DFT results

product complex of the gas-phase ligand exchange Ti(N(CH3)2)2Cl2 + Al(CH3)3 → Ti(N(CH3)2)2(CH3)Cl + Al(CH3)2Cl, singlet by ωB97X-D3(BJ) => Ti-Cl distance (bond that the reaction breaks) 2.56 Å, Ti-Cl Mayer bond order (bond that the reaction breaks) 0.54, Al-C distance (bond that the reaction breaks) 3.96 Å, Al-C Mayer bond order (bond that the reaction breaks) 0.00, Ti-C distance (bond that the reaction forms) 2.06 Å, Ti-C Mayer bond order (bond that the reaction forms) 1.26
the reactant complex of the gas-phase insertion Ti(N(CH3)2)2Cl2 + SiCl2 → Ti(N(CH3)2)2(SiCl3)Cl, singlet by ωB97X-D3(BJ) => Ti-Cl distance (bond that the reaction breaks) 2.59 Å, Ti-Cl Mayer bond order (bond that the reaction breaks) 0.45, Ti-Si distance (bond that the reaction forms) 3.21 Å, Ti-Si Mayer bond order (bond that the reaction forms) 0.03, Si-Cl distance (bond that the reaction forms) 2.24 Å, Si-Cl Mayer bond order (bond that the reaction forms) 0.80